Task: estimate the LDA result for a (110) slab of Cr$_4$Al (~9 Å thick ({310} of the parent cubic lattice), outermost Cr replaced by V).
Answer: WF 4.01 eV

Task: estimate the HSE06 result for a (100) slab of Lu$_2$Au$_2$In (P4/mbm) (d$_{slab}$ = 7.7 Å).
Answer: WF 3.70 eV